HSE06, as a correction to r2SCAN run on La3BiO6 (P21/m), (21-1) surface finished: ionisation energy by HSE06 at the most stable face = 6.19 eV, electron affinity by HSE06 = 2.13 eV
r²SCAN run on Rh2AuSn4 (R-3m) finished: energy of formation = -0.36 eV per atom
HSE06 run on Zn2Sn2As3P (C2) finished: calculated band gap = 0.97 eV
r²SCAN run on Li3OCl (Pm-3m) finished: net moment = 0.00 μB per atom
r²SCAN run on Ru3Al2Ge (Cmmm) finished: energy of formation = -0.60 eV per atom
r²SCAN run on Ca2SbH (P4/nmm) finished: volume = 22.8 Å³ per atom
r²SCAN run on TaSiAs(001) (P4/nmm) finished: surface energy = 0.93 J/m²
r2SCAN+rVV10 run on Ruddlesden-Popper Sr2HfO4(101) (remark: may be polar) finished: surface energy = 1.94 J/m²
r²SCAN run on LaCo2Ge2 (I4/mmm) finished: calculated band gap = 0.00 eV
r2SCAN+rVV10 run on Cd3BeSe4 (P-43m) finished: density = 5.48 g/cm³, energy above competing phases = 37 meV/atom, cohesive energy = 3.08 eV/atom
HSE06 run on zinc blende indium mononitride finished: calculated band gap = 0.47 eV [lab value: band gap 0.61 eV (zincblende, direct)]
r²SCAN run on ScNbGe (I4/mmm) finished: energy of formation = -0.70 eV per atom
r2SCANh run on Mg2ZnSe2S (Cmc21) finished: calculated least direct gap = 3.71 eV, calculated band gap with spin-orbit coupling = 3.64 eV, density = 3.53 g/cm³, energy above competing phases = 30 meV/atom
r²SCAN run on Sc2PtSi (Amm2), neutral Vac(Sc) center finished: change of the net moment by a vacancy = 0.00 μB
r²SCAN run on RbCu2Sb2 (I4/mmm) finished: volume = 24.1 Å³ per atom
r²SCAN run on VNi12Ge3 (P4/mmm) finished: energy of formation = -0.24 eV per atom